{"formula": "pristine Al(111) after an uptake of 10.9 Cl atoms nm⁻²", "case": "recoil ejection of AlCl2 from the surface, 3.154 eV recoil of AlCl2 as a whole along the outward surface normal, 2 Al-Cl bonds to the surface, Al 1.96 Å below the highest atom, 0.83 nm² cell, 0 K, single trajectory, departing fragment = kicked atoms plus any ligands still attached, minus any atoms that broke away", "xc": "r2SCAN molecular dynamics", "magnetic moment within the departing fragment's atomic spheres (at 22.43 fs) [μB]": 0.00, "magnetic moment within the departing fragment's atomic spheres (at 47.59 fs) [μB]": 0.00, "magnetic moment within the departing fragment's atomic spheres (at 89.82 fs) [μB]": 0.00, "magnetic moment within the departing fragment's atomic spheres (at 179.43 fs) [μB]": 0.00, "magnetic moment within the departing fragment's atomic spheres (at 315.78 fs) [μB]": 0.00, "magnetic moment within the departing fragment's atomic spheres (at 494.98 fs) [μB]": 0.00}